Simulation summary

compound  space group  functional  plasma frequency ωp [eV]  Fermi-surface rms average of vF [×10⁵ m/s]  electrical resistivity times electron MFP [×10⁻¹⁶ Ω m²]  lowest free-carrier plasma energy [eV]  plasma frequency along the direction where it is highest [eV]  ρ0λ along the best axis [×10⁻¹⁶ Ω m²]
Sc₂Ni₂Rh₄B  I4/mmm  r2SCAN  4.32  4.77  13.1  3.68  4.61  11.6
Zr₄AgAuC₂  Amm2  r2SCAN  3.08  3.05  18.4  2.64  3.58  15.6
La₂Zn₅Al₃  P4̄m2  r2SCAN  4.29  5.87  16.5  3.91  4.47  15.2
Ti₄Ta₂C₃P₃  C2/c  r2SCAN  3.18  4.13  20.6  2.55  3.47  17.1